Calculations on K2Nb3Cl9 in C2/m with r2SCAN+rVV10 yield a calculated band gap of 1.17 eV.
With HSE06, we obtain for Ca2Fe2Ni15 in R-3m, #166 a calculated band gap of 0.00 eV.
With HSE06, we obtain for Li2PbUO6 in R3, #146 a calculated band gap of 2.84 eV.
With HSE06, we obtain for Y2Co2Sn in Cmmm a calculated band gap of 0.00 eV.
Calculations on La5As4P in Immm with HSE06 yield a calculated band gap of 0.00 eV.
Calculations on HfVMn in Imma, #74 with r2SCAN yield a calculated band gap of 0.00 eV.
Calculations on LaCoAsN in P4/nmm, #129 with r2SCAN yield a calculated band gap of 0.00 eV.
With HSE06, we obtain for Ba2TiMoO6 in I4/mmm, #139 a calculated band gap of 0.47 eV.
With HSE06, we obtain for Ni4Pt5 in C2/m a calculated band gap of 0.00 eV.
With HSE06, we obtain for K3La3USe8 in R-3m, #166 a calculated band gap of 2.69 eV.
With r2SCAN, we obtain for FeRh4Zn3 in Pmmm, #47 a calculated band gap of 0.00 eV.
Calculations on Ba2InGaO5 in Imma, #74 with HSE06 yield a calculated band gap of 2.91 eV.
With HSE06, we obtain for SrIn(PO4)2 in C2/m a calculated band gap of 0.00 eV.
Calculations on ScHf2N3 in P-3m1, #164 with HSE06 yield a calculated band gap of 0.00 eV.
Calculations on CaFe2AsP in I4mm with HSE06 yield a calculated band gap of 0.00 eV.
Calculations on CoSbTe in Pmn21 with HSE06 yield a calculated band gap of 0.00 eV.